First-principles data

crystal & symmetry & functional & distance to the next valence band [eV] \\
\hline
HgRa$_{2}$O$_{2}$Br$_{2}$ & C2/m, No. 12 & r2SCAN+rVV10 & 0.00 \\
HfGa$_{2}$Br$_{6}$ & P$\bar{3}$1m, No. 162 & r2SCAN+rVV10 & 0.83 \\
RbBaNbSe4 & P21/m & r2SCAN+rVV10 & 0.03 \\
B-type AlP$_{3}$O$_{9}$ & - & r2SCAN & 0.00 \\
SrZnF4 & P21/c & r2SCAN & 0.00 \\
PaBr11 & P-1 & r2SCAN+rVV10 & 0.01 \\
HfO(SO4) & Pnma & r2SCAN & 0.00 \\
RhBaRbF$_{6}$ & F$\bar{4}$3m, No. 216 & r2SCAN & 0.00 \\
Ir$_{5}$Ta$_{4}$Sb$_{5}$ & I$\bar{4}$, No. 82 & r2SCAN & 0.04 \\
TaBa$_{3}$As$_{3}$O & Pnma, No. 62 & r2SCAN+rVV10 & 0.01 \\
BaAlBO$_{3}$F$_{2}$ & P$\bar{6}$2c, No. 190 & r2SCAN & 0.00 \\
In$_{4}$Bi$_{2}$S$_{9}$ & P2$_{1}$/m, No. 11 & r2SCAN+rVV10 & 0.00 \\
PbBaO$_{2}$ & P2$_{1}$/c, No. 14 & r2SCAN & 0.00 \\
Cu2CdSnSe2S2 & C2 & r2SCAN & 0.01 \\
Sr2ZnBiP & P21/m & r2SCAN+rVV10 & 0.59 \\
CaH$_{6}$S$_{4}$O$_{16}$ & P$\bar{1}$, No. 2 & r2SCAN+rVV10 & 0.04 \\
AlInCdCl$_{6}$ & P312, No. 149 & r2SCAN+rVV10 & 1.43 \\
HgIn2SnBr4 & C2/m & r2SCAN+rVV10 & 1.23 \\
Ag6TeS2 & C2/c & r2SCAN & 0.42 \\
C$_{11}$H$_{19}$N$_{3}$O$_{6}$ & P$\bar{1}$, No. 2 & r2SCAN+rVV10 & 0.02 \\
KAlF4 & P21/m & r2SCAN & 0.00 \\
AlSiP & R3m & r2SCAN & 0.00 \\
Na$_{2}$YMoO$_{8}$P & Ibca, No. 73 & r2SCAN & 0.00 \\
SnLiCsAs$_{2}$ & C2/m, No. 12 & r2SCAN+rVV10 & 0.23 \\